DFT results

According to hybrid DFT (HSE06), a Si vacancy near the interface of SiO2 on Si(110) (1.0 Å into the Si from interface 1, at a site bonded to 1 O + 3 Si) (remark: one site in one model; includes a wider rearrangement of the stack; this method missed its lab check; includes rebonding) has a vertical level above valence band of Si (charge -1 to 0) of 0.71 eV, a relaxation energy after the vertical transition (charge -1 to 0) of 0.41 eV and a mass-weighted displacement ΔQ between the charge states (0/-1) of 13.2 amu^½ Å.